Crystal & Symmetry & Theory & Mean electron mass [m_e] \\
\hline
Al6PAs2Sb3 & P3m1 & revTPSS & 0.22 \\